Calculated properties

Zn2CdGe3As6 (C2) / r2SCAN-L (remark: doubtful: it includes the strain energy of another functional's geometry) / energy of mixing from ZnGeAs2 and CdGeAs2 in the P-4m2 structure 6.770 meV/atom